Simulation summary

Calculations on C<sub>14</sub>H<sub>12</sub>O<sub>8</sub>S<sub>4</sub> (space group P-1, #2) (+2.4% uniaxial deformation along [100]) with r²SCAN+D3(BJ) yield a d<sub>max</sub> from H to its first coordination shell of 1.090 Å and a mean transverse strain ε<sub>trans</sub> of -0.951 %.
Calculations on C<sub>8</sub>H<sub>8</sub>Br<sub>4</sub> (space group P2<sub>1</sub>/c, #14) (biaxial ε<sub>∥</sub> = +1.5%, (001) plane) with HSE06+D3 yield a d<sub>max</sub> from H to its first coordination shell of 1.097 Å and a (001) out-of-plane strain of -0.834 %.